Calculated properties

When the reaction Hf(NMe2)4 → HfC8H24N4(H)* (in which the surface's O-H bond parts, with what it took from the surface in brackets; Hf(NMe2)4 = tetrakis(dimethylamido)hafnium) at a full inhibitor layer of phenylphosphonic acid (bound by PhPO3H2 + OH* → PC6H5O3* + H* + H2O; 3.3 per nm²), less one molecule per cell, on a-HfO₂ slab with 6.7 surface OH per nm² (cell footprint 1.19 nm², gas pressure set to 10 Pa) is calculated with transition-state theory on r²SCAN+rVV10 (remark: not checked against measurements; from a constrained structure, not a true saddle; one patch of a glass that a learned potential made; the product can fall back, so it assumes a further step that takes 1 s; the top may be a constrained point on the way into the layer; with estimated vibrations), the base-10 logarithm of the per-site net rate in s⁻¹ at 150 °C, assuming no competing reactions is -8.0, the base-10 logarithm of the per-site net rate in s⁻¹ at 250 °C, assuming no competing reactions is -10.5 and the base-10 logarithm of the per-site net rate in s⁻¹ at 350 °C, assuming no competing reactions is -12.1.